Computed values

Q: What does GGA-PBE give for Pb6SSe5 in C2/m (at 2 GPa)?
A: The longest S–X distance (X = first-shell neighbor) is 3.000 Å and the change in cell volume is -3.768 %.